compound; space group; case; functional; remark; substitution energy [eV]
AlNi₃Co₃Nb; Amm2; point defect Ge_Al, 1 in 4; PBEsol; -; 0.65
ZrP₂O₇; Pnnm; point defect As_P, 1 in 8; r2SCAN; doubtful: two programs disagree under PBEsol; 4.00
Mg₂SiO₄; Cmc2₁; point defect Cr_Si, 1 in 6; PBEsol; -; 2.66
Zn₂Rh₃Zr; P-3m1; point defect Hf_Zr, 1 in 6; PET-OMat-S (machine-learned potential); -; -0.25
Hf5Zr2C3N4; Cm; Sn substituting for Zr (next to 3 C and 3 N), 1 in 6; PBEsol; -; 5.84
Ga4P2AsSb; P2221; Te substituting for As, 1 in 4; r2SCAN+D3(BJ); doubtful; 1.23
ordered ZnSnP₀.₅As₁.₅; C2; point defect Ge_P, 1 in 4; HSE06; doubtful: it includes the strain energy of another functional's geometry; 1.42
ordered Mg₀.₂₅Hg₀.₇₅S; P-43m; point defect Cu_Mg, 1 in 4; PBEsol+D3(BJ); doubtful: it includes the strain energy of another functional's geometry; 2.82
ordered Hf₀.₃₇₅Zr₀.₅Ti₀.₁₂₅N; R-3m; point defect Se_N (next to 3 Hf and 3 Zr), 1 in 16; PBEsol; -; 5.10
In5AlN2As4; P3m1; Si substituting for As (site 1 of 4), 1 in 12; PET-OMat-S (machine-learned potential); -; 1.26
ordered Mg₀.₅Hg₀.₅Te; Pmn2₁; point defect In_Hg, 1 in 8; LDA; doubtful: it includes the strain energy of another functional's geometry; 0.39
Ni₃CoVSi₇; Amm2; point defect Sb_Si (site 3 of 5), 1 in 14; LDA; doubtful: it includes the strain energy of another functional's geometry; 1.90